First-principles data

amorphous HfO2 film on amorphous InGaZn4O7, O atom (bonded to 3 Zn at 1.97 to 2.06 Å and 1 In at 2.07 Å; 4.4 Å from the defect's centre; 2.8 Å into the amorphous InGaZn4O7 from the interface) at an O vacancy (charge +2; 0.6 Å into the amorphous InGaZn4O7 from the interface) in a stack
functional: PBEsol ΔSCF on HSE06 geometries
remark: atoms' shifts narrowly missed their lab check; one small model of the interface; includes a wider rearrangement of the stack
core-level O 1s binding-energy shift (relative to the mean line inside the amorphous InGaZn4O7 without the defect): 0.29 eV
initial-state part of the O 1s shift (relative to the mean line inside the amorphous InGaZn4O7 without the defect): 0.30 eV
final-state (screening) part of the O 1s shift (relative to the mean line inside the amorphous InGaZn4O7 without the defect): -0.01 eV

aqueous cleavage of the Si-O bond of SiH2(SiH3)-OH (a cluster model of silicon) by water (helped by H3PO4), explicit solvation by 3 further H2O, 1 mol dm⁻³ etchant, by an associative mechanism
functional: ωB97M-V/C-PCM//B3LYP-D4
remark: this method missed its lab check
Gibbs energy barrier at 25 °C (largest rise from the reactants or any minimum reached first): 70.7 kJ/mol
log10 of the Eyring rate per bond in s⁻¹ (25 °C, 1 mol/L of etchant): 0.4

a-In-Ga-O (cation ratio In:Ga = 1:2), O atom (neighbours Ga at 1.88 Å (which has 5 O), Ga at 1.90 Å (4 O), Ga at 1.92 Å (4 O)), quenched structure 4, no defects, broadening of 1 eV, energy axis shifted so the ZnO peak matches experiment
functional: r2SCAN with half a core hole
remark: such values missed their lab check; a learned potential made the glass
onset of the O K-edge absorption (where the cross-section reaches 0.25 Mb): 532.76 eV
centroid of the O K-edge absorption (over 528 to 548 eV): 539.04 eV
peak energy of the O K-edge absorption (1st of 4 peaks): 535.4 eV
peak energy of the O K-edge absorption (2nd of 4 peaks): 536.9 eV
peak energy of the O K-edge absorption (3rd of 4 peaks): 539.7 eV
peak energy of the O K-edge absorption (4th of 4 peaks): 544.2 eV

amorphous Ga-Zn oxide (Ga:Zn = 2:1), Ga atom (bonded to 4 O; 2.44 Å from the defect) at an O vacancy holding two H (charge +2; as one H on metal and a hydroxyl; the missing O was bonded to 2 Ga and 1 Zn; nearest metals Ga at 1.8 Å, Ga at 1.9 Å, Zn at 3.2 Å, Ga at 3.4 Å and Ga at 3.5 Å)
functional: HSE06 on r2SCAN geometries
remark: such values missed their lab check; a learned potential made the glass
quadrupole coupling C_Q of ⁷¹Ga: 14.4 MHz

boron nitride (space group F-43m), silicon–silicon complex (SiB–SiB), charge +1, spin 1/2, about C2v symmetry, nucleus: N with 4 B at 1.57 to 1.58 Å, 2.93 Å from the atom with the most spin
functional: PBEsol on HSE06 geometries
isotropic ¹⁴N hyperfine coupling a: 8.45 MHz
axial ¹⁴N hyperfine coupling b (A∥ = a + 2b): 0.66 MHz
quadrupole coupling eQVzz/h of ¹⁴N: 0.41 MHz
net spin on the atom (in its Voronoi cell): 0.017 electrons

the reaction HCHO* → HCO* + H* on Mo(110) precovered with 2.3 acac per nm², 1.75 nm² cell, acac: acetylacetonate
functional: r2SCAN+rVV10//rev-vdW-DF2
remark: the same calculation in rev-vdW-DF2 missed its lab check on clean surfaces' barriers; the layer has a lower arrangement that the search missed; any barrier to entering the layer is left out
energy of the transition state relative to the gas-phase reactant: -1.93 eV

hydroxylated (101) face of α-cristobalite SiO2 with 4.9 OH nm⁻² present as single silanols, band of the antisymmetric Si-C stretch of CH3 bonded to Si (mixed with the motion of the slab's own bonds; rock of CH3 bonded to Si; 2 modes per cell) at the reacting site before the step O-SiMe3* + AlMe3 → O-AlMe2* + SiMe4 (earlier: SiMe3(NMe2) binds at O-H and loses NMe2 as HNMe2), in-plane cell area of 1.6 nm²
functional: rev-vdW-DF2
mean length of the stretching bonds: 1.870 Å

hexagonal GaN (P63mc) in which In substitutes for 1.39% of the Ga (dopant concentration 6.1×10²⁰ cm⁻³), neutral dopants arranged periodically, cell fixed to the undoped r2SCAN cell
functional: r2SCAN
remark: not checked against measurements
mean linear lattice strain if the cell were freed: 0.148 %
lattice strain along c if the cell were freed: 0.145 %
lattice strain perpendicular to c if the cell were freed: 0.149 %
linear lattice strain per dopant density: 2.42 Å³
calculated change in the band gap from the dopants' lattice strain alone: -0.030 eV

wurtzite aluminium nitride (space group P6_3mc), gold-for-aluminum substitution (AuAl), charge +1, spin 3/2, about C3v symmetry, nucleus: N with 4 Al at 1.89 to 1.93 Å, 3.07 Å from the atom with the most spin
functional: HSE06
isotropic ¹⁴N hyperfine coupling a: 1.25 MHz
axial ¹⁴N hyperfine coupling b (A∥ = a + 2b): 0.47 MHz
quadrupole coupling eQVzz/h of ¹⁴N: 0.19 MHz
field-gradient asymmetry η: 0.00
net spin on the atom (in its Voronoi cell): 0.034 electrons
net s spin on the atom (in its PAW sphere): 0.002 electrons

MgZn3Se4 (space group P-43m), Ni on Zn's site, an ordered alloy
functional: DD-RSH-CAM
remark: this method missed its lab check
only stable charge: 0.00 e

reaction Al(N(CH3)2)3* → Al(N(CH3)2)2* + N(CH3)2* on Al-terminated θ-CuAl2(001) precovered with 8.2 Cl per nm², in-plane cell area 1.83 nm²
functional: r2SCAN+rVV10//rev-vdW-DF2
remark: the same calculation in rev-vdW-DF2 missed its lab check on clean surfaces' barriers; the surface itself rearranges; the layer rearranges into a higher form than its reference, and a lower one may exist; getting through the layer probably has a higher barrier; only an estimate, as no saddle converged; it binds differently on the clean surface
energy of the transition state less that on the clean surface, both relative to the gas: 2.34 eV

the reaction Ta(CH3)3Cl2* → Ta(CH2)(CH3)2Cl2* + H* on Al-terminated Al3Ta(110) precovered with 17.9 Ta per nm², 1.4 nm² cell
functional: RPBE//rev-vdW-DF2
remark: it binds differently on the clean surface
energy of the transition state less that on the clean surface, both relative to the gas: -4.76 eV

platinum dialuminide (space group Fm-3m), Li dissolved, chemical potentials bounded by the elemental phases or spontaneous vacancy formation, competing compounds not considered
functional: PBEsol on r2SCAN geometries
remark: the same calculation in r2SCAN missed its lab check
equilibrium activation energy of diffusion by Al vacancies, from its most stable site (Pt-rich): 2.12 eV
equilibrium activation energy of diffusion by Al vacancies, from its most stable site (Al-rich): 3.51 eV

In-Ga-Zn oxide (amorphous, 1:4:1 metal atomic ratio), Ga atom (bonded to 4 O; 2.84 Å from the defect) at interstitial H (charge -1; as H on metal; nearest metals Ga at 1.6 Å, Zn at 1.8 Å, Ga at 2.8 Å, Ga at 2.9 Å and Ga at 3.0 Å)
functional: r2SCAN
remark: not checked against measurements; a learned potential made the glass; usually not the lowest form at this charge; without the cell's charged background, about 0.2 eV higher per unit of positive charge; with the core hole its sign may differ
initial-state Ga 1s binding-energy shift (relative to its element's mean in the defect-free film): 0.03 eV
initial-state Ga 1s binding-energy shift (relative to the same atom without the defect): -0.03 eV

P segregant at the Σ11 (332)[1-10] STGB in fcc Cu, one impurity atom per 1.20 nm²
functional: RPBE
remark: only its sign in r2SCAN was checked against measurements
Rice-Wang change in the work of separation per solute atom (negative if embrittling) (solute at its most stable site on either fracture surface): -0.64 eV

ferroelectric orthorhombic hafnium(IV) oxide, carbon-for-oxygen substitution (CO), 4-fold Hf-coordinated O site, mean distance 2.18 Å, total magnetic moment 0 μB for q = +2 and 1 μB for q = +1, metastable configuration for q = +1
functional: DD-r2SCAN
remark: it has rearranged away from the named sites
transition level above valence band (+2/+1): 4.91 eV
transition level below conduction band (+2/+1): 1.97 eV

a-Ga-Zn-O (cation ratio Ga:Zn = 1:5), O atom (neighbours Zn at 1.93 Å (which has 3 O), Zn at 1.97 Å (4 O), Zn at 2.01 Å (4 O), Zn at 2.02 Å (4 O); 2.79 Å from the defect) at an O vacancy (charge 0; the missing O was bonded to 5 Zn; nearest metals Zn at 1.9 Å, Zn at 2.0 Å, Zn at 2.1 Å, Zn at 2.4 Å and Zn at 2.6 Å)
functional: LAK on r2SCAN geometries
remark: such values missed their lab check; a learned potential made the glass
quadrupole coupling C_Q of ¹⁷O: -3.24 MHz
field-gradient asymmetry η: 0.67

SiH2I2 adsorbed on hydroxylated wurtzite ZnO(0001) with 5.6 bridging OH per nm², molecular adsorption, coverage 0.92 nm⁻²
functional: r2SCAN+rVV10
remark: the slab has an unscreened polarization field; at best metastable, as a reacted form is lower in r2SCAN+rVV10; a bond of the surface opens
net Bader charge on the adsorbate: 0.13 e
vacuum level shift on adsorption: 2.18 eV

amorphous In-Ga-Zn oxide (In:Ga:Zn = 5:1:6), metal atom (of those within 4 Å) whose 1s level changes most at an O vacancy (charge +2)
functional: LAK ΔSCF on r2SCAN geometries
remark: not checked against measurements; a learned potential made the glass; without the cell's charged background, about 0.2 eV higher per unit of positive charge; some sites include a lasting rearrangement of the glass
core-level Zn 2p binding-energy shift (relative to its element's mean in the defect-free film, mean over 14 sites where that is Zn): 0.53 eV
core-level Zn 2p binding-energy shift (relative to its element's mean in the defect-free film, lowest of 14 sites where that is Zn): -0.33 eV
core-level Zn 2p binding-energy shift (relative to its element's mean in the defect-free film, highest of 14 sites where that is Zn): 0.98 eV
core-level Zn 2p binding-energy shift (relative to its element's mean in the defect-free film, mean over the 5 sites where it's bonded to 3 O): 0.86 eV
core-level Zn 2p binding-energy shift (relative to its element's mean in the defect-free film, mean over the 8 sites where it's bonded to 4 O): 0.34 eV

V_C near the polar-face nitrided SiO2–4H-SiC interface, 1.3 Å into the 4H-SiC from interface 1, the Si face, (0001), of 4H-SiC against nitrided SiO2, at a site bonded to 4 Si
functional: HSE06
remark: one site in one model; this method missed its lab check
transition level above valence band of amorphous SiO2 (-1/-2): 5.67 eV
transition level below conduction band of amorphous SiO2 (-1/-2): 1.80 eV

wurtzite gallium mononitride (space group P6_3mc), osmium-for-gallium substitution (OsGa), charge +2, spin 1/2, about Cs symmetry, nucleus: Ga with 4 N at 1.92 to 2.01 Å, 3.19 Å from the atom with the most spin
functional: DD-PBE0 on HSE06 geometries
remark: the isotropic part lacks core polarization
isotropic ⁶⁹Ga hyperfine coupling a: -7.90 MHz
axial ⁶⁹Ga hyperfine coupling b (A∥ = a + 2b): -0.40 MHz

SrF2(111) facet, reaction Sr(NH2)* + F* + NH3(g) → Sr(NH2)2* + HF(g) at a top Sr atom (originally bonded to 7 F), surface area of 1.29 nm² per cell
functional: rev-vdW-DF2//r2SCAN+rVV10
remark: not checked against measurements
reaction energy of the ligand's uptake: 1.96 eV

SnO2 (P42/mnm) with Br on 1.04% of the O sites (5.7×10²⁰ cm⁻³), periodic array of neutral dopants, at the undoped r2SCAN lattice, site symmetry mm2, no spin-orbit coupling
functional: TASK on r2SCAN geometries
remark: not checked against measurements; another form is close in energy, and other methods may prefer it
dopant scattering potential for electrons (rms matrix element times cell volume, between states 0.57 Å⁻¹ apart and 1.07 eV from the band edge): 100 eV Å³

C diffusion along the coincidence interface of Rh(111) with bcc Ta(110), CSL-type match of 6:5 surface cells, in-plane rotation 19.5°, Ta strain -0.4% and -2.4%
functional: PBEsol
remark: the same calculation in r2SCAN missed its lab check; an idealized interface; the defect probably lies lower away from the interface
migration barrier of the interstitial C (along [-101]): 0.77 eV
migration barrier of the interstitial C (along [1-21]): 0.77 eV

In-Ga-Zn oxide (amorphous, 2:1:3 metal atomic ratio), Zn atom (bonded to 5 O; 3.38 Å from the defect) at an O vacancy holding one H (charge -1; as H on metal; the missing O was bonded to 2 In and 2 Zn; nearest metals Zn at 1.7 Å, In at 1.8 Å, Zn at 2.0 Å, In at 2.4 Å and In at 3.5 Å)
functional: r2SCAN
remark: such values missed their lab check; a learned potential made the glass; it may ionize in a larger cell; metals trap two of the electrons, and in HSE06 such forms are almost never as stable as charge +1
quadrupole coupling C_Q of ⁶⁷Zn: -15.8 MHz
field-gradient asymmetry η: 0.66

zinc-blende GaP (space group F-43m), K on Ga's site
functional: r2SCAN
unpaired electrons (charge 0): 0.0
unpaired electrons (charge -1): 1
unpaired electrons (charge -2): 0.0
local moment on the K atom (charge -1, in its PAW sphere): 0.03 μB

hydrogen-passivated Si(100)-2×1 surface with one hydrogen atom on each dimer atom, etch step I2(g) → I (held as an anion, near the surface but with no covalent bond to it) + I (on a further Si), with the surface's Si-Si parted, and Si-H formed (the first reaction of I2 near the Si-Si back bond of (*Si)SiI3; once the site has reacted with 2 HI), simulation cell of 1.18 nm²
functional: RPBE//r2SCAN+rVV10
remark: not checked against measurements
adsorption energy before reaction (negative if bound): 0.06 eV
reaction energy (from the separated reactants to the product): 1.29 eV

In-Ga-Zn oxide (amorphous, 3:1:1 metal atomic ratio), O atom (bonded to 3 In and 1 Ga; to 2 In and 1 Ga without the defect; 3.04 Å from the defect) at an O vacancy holding one H (charge -1; as H on metal; the missing O was bonded to 2 In and 2 Zn; nearest metals Zn at 1.7 Å, Zn at 1.9 Å, In at 2.4 Å, Zn at 2.5 Å and Ga at 3.2 Å)
functional: r2SCAN
remark: not checked against measurements; a learned potential made the glass; it may ionize in a larger cell; metals trap two of the electrons, and in HSE06 such forms are almost never as stable as charge +1; includes a lasting rearrangement of the glass; without the cell's charged background, about 0.2 eV higher per unit of positive charge; with the core hole its sign may differ
initial-state O 1s binding-energy shift (relative to its element's mean in the defect-free film): -0.12 eV
initial-state O 1s binding-energy shift (relative to the same atom without the defect): 0.09 eV

InN(0001) with adsorbed H, reaction SiH2Cl2(g) + H* → SiH2Cl* + HCl(g) (exchange with a surface group; the molecule's Cl atom bonds to the surface group's H atom, and the rest of the molecule stays on the surface) at a surface In atom, H-covered to 0.75 monolayer, 1.30 nm² periodic surface cell
functional: r2SCAN+rVV10
remark: other bonds change too
zero-point correction to the activation barrier (from an intermediate): -0.10 eV
zero-point correction to the transition-state energy (relative to the separated reactants): -0.06 eV
zero-point correction to the reaction energy (from the separated reactants to the separated products): -0.03 eV

the reaction RhCp(CO)2* + O* → RhCp(CO)* + CO2* on Rh(100)
functional: rev-vdW-DF2
remark: this method missed its lab check; an adsorbate's ring lies on the surface, and has nearly left its metal; only an estimate, as no saddle converged
activation barrier from the separately adsorbed reactants: 1.23 eV

am-Al2O3 with a surface OH concentration of 7.2 per nm², surface O atom (bonded to H and 2 Al, and to W of the adsorbate; donating an H bond to O; 1.3 Å below the adsorbate-free surface's top heavy atom) beside intact adsorbed W(NtBu)2(NMe2)2, areal coverage of 0.45 per square nanometer
functional: r2SCAN+rVV10
remark: one small patch, and a learned potential made the glass; the surface is metastable, as it has a lower form; at best metastable, as a reacted form is lower
bond length O-H: 1.01 Å
shortest bond length O-Al: 1.91 Å
longest bond length O-Al: 1.95 Å
bond length O-W (to the adsorbate): 2.39 Å
hydrogen-bond length from H to its acceptor (donated to O): 1.64 Å

the gas-phase dissociation NbCl5(PMe3)⁺ → NbCl5⁺ + PMe3
functional: ωB97M-V//ωB97X-D3(BJ)
remark: not checked against measurements
dissociation energy at 0 K: 2.76 eV